Calculated properties

According to r2SCAN+rVV10, MgAl₂Te₄ (#166) has an elastic constant (C11) of 70.8 GPa, an elastic constant (C12) of 26.7 GPa, an elastic constant (C13) of 10.5 GPa, an elastic constant (C33) of 41.1 GPa, an elastic constant (C44) of 10.3 GPa and an elastic constant (C14) of -1.3 GPa.
According to r2SCAN+U, V₅O₁₂ (#5) has a net magnetic moment of 0.06 μB/atom.
At the r2SCAN+rVV10 level, gold(I) iodide (AuI) (#138) shows a mean Bader charge (Au) of 0.04 e and a mean Bader charge (I) of -0.04 e.
According to r2SCAN+U, copper selenate (CuSeO₄) (#20) has an other spins edge below the valence band top of 0.02 eV and an other spins edge above the conduction band bottom of 1.54 eV.
At the r2SCAN+rVV10 level, BaLaCuS₃ (#63) shows an elastic constant (C11) of 113 GPa, an elastic constant (C12) of 38.9 GPa, an elastic constant (C13) of 25.7 GPa, an elastic constant (C22) of 70.6 GPa, an elastic constant (C23) of 34.7 GPa and an elastic constant (C33) of 106 GPa.
At the r2SCAN level, Li₂SrCrN₃ (#61) shows a distance to the next valence band of 0.00 eV.
According to r2SCAN, PtAu₂Zn (#99) has a mean interband ε2 from 800 to 2500 nm of 28.
At the r2SCAN+U level, CaMnO(BO₃) (#62) shows a mean Bader charge (Ca) of 1.63 e, a mean Bader charge (Mn) of 1.84 e, a mean Bader charge (B) of 2.41 e and a mean Bader charge (O) of -1.47 e.
According to r2SCAN, VCr₅ (#65) has a site moments (V) of -1.47 μB.
According to r2SCAN, Ag₂Cr₂TiS₆ (#162) has a volume of 18.4 Å³/atom.
According to r2SCAN + spin-orbit coupling, MgZnSnF₆ (#149) has a valence spin splitting of 0.00 meV, a conduction spin splitting of 0.00 meV and a conduction spin splitting coefficient α of 0.07 eV Å.
At the r2SCAN shifted to the HSE06 gap + spin-orbit coupling level, Li2SnI6 (P-31m) shows a calculated onset above band gap of 0.09 eV, an onset of direct absorption at 10 per μm of 2.46 eV, a direct absorption at 589 nm of 8.5 per μm and an efficiency of an ideal solar cell 0.5 μm thick by direct absorption of 29.5 %.
At the r2SCAN level, YPt₂CuAl (#119) shows an electrons per atom (filled shells, Y 4d) of 1.9, a band centre from the Fermi level (filled shells, Y 4d) of -3.14 eV, an electrons per atom (filled shells, Pt 5d) of 9.1, a band centre from the Fermi level (filled shells, Pt 5d) of -3.70 eV, an electrons per atom (filled shells, Cu 3d) of 9.7 and a band centre from the Fermi level (filled shells, Cu 3d) of -2.85 eV.
At the r2SCAN level, AuGaAl (F-43m) shows an absorption of a small sphere in water (400 to 700 nm) of 18 μm²/μm³ and an absorption of a small sphere in water (700 to 1350 nm) of 3.8 μm²/μm³.
According to r2SCAN, CoRh₄Ga₃ (#47) has a volume of 13.3 Å³/atom.
At the r2SCAN level, La₄ScAg₅ (#123) shows an electrons per atom (filled shells, La 5d) of 2.3, a band centre from the Fermi level (filled shells, La 5d) of -1.68 eV, an electrons per atom (filled shells, La 4f) of 0.1, a band centre from the Fermi level (filled shells, La 4f) of -1.49 eV, an electrons per atom (filled shells, Sc 3d) of 1.7 and a band centre from the Fermi level (filled shells, Sc 3d) of -1.60 eV.
According to r2SCAN, Ni6PtSb (Fm-3m) has a field gradient Vzz (Ni) of -3.85 ×10²¹ V/m², a field gradient's asymmetry (Ni) of 0.93, a quadrupole coupling size (Ni) of 15.1 MHz, a highest NQR line (Ni) of 8.56 MHz, a field gradient Vzz (Pt) of 0.00 ×10²¹ V/m² and a field gradient Vzz (Sb) of 0.00 ×10²¹ V/m².
At the r2SCAN level, Mg4Pd5Pt4 (I4/m) shows a field gradient Vzz (Mg) of -0.53 ×10²¹ V/m², a field gradient's asymmetry (Mg) of 0.64, a quadrupole coupling size (Mg) of 2.54 MHz and a highest NQR line (Mg) of 0.713 MHz.
According to r2SCAN+U, La₄MgTi₃O₁₂ (#2) has a mean Bader basin volume (La) of 17.6 Å³, a mean Bader basin volume (Mg) of 4.5 Å³, a mean Bader basin volume (Ti) of 7.4 Å³ and a mean Bader basin volume (O) of 12.7 Å³.
At the r2SCAN+U level, Cs2Cu(SeO4)2 (P-1) shows an electrons per atom (filled shells, Cs 5p) of 6.0, a band centre from the valence band top (filled shells, Cs 5p) of -5.87 eV, an electrons per atom (filled shells, Cu 3d) of 9.2, a band centre from the valence band top (filled shells, Cu 3d) of -3.24 eV, an electrons per atom (filled shells, Se 4p) of 1.4 and a band centre from the valence band top (filled shells, Se 4p) of -5.36 eV.
According to r2SCAN+rVV10, PaOI (#12) has a site moments (Pa) of 0.68 μB and a site moments (O) of -0.03 μB.
At the r2SCAN level, PbPdIO₆ (#5) shows a calculated least direct gap of 0.96 eV and a calculated band gap with spin-orbit coupling of 0.68 eV.
At the r2SCAN+U level, Mn₂HfGe₄O₁₂ (#125) shows an electrons per atom (filled shells, Ge 4p) of 1.0, a band centre from the valence band top (filled shells, Ge 4p) of -5.94 eV, an electrons per atom (filled shells, O 2p) of 5.1 and a band centre from the valence band top (filled shells, O 2p) of -4.21 eV.
At the r2SCAN level, KCu₂Se₂ (#139) shows an interband ε2 (0.5 eV) of 14, an interband ε2 (0.75 eV) of 5.5, an interband ε2 (1 eV) of 2.0, an interband ε2 (1.25 eV) of 0.67, an interband ε2 (1.5 eV) of 0.31 and an interband ε2 (2 eV) of 1.1.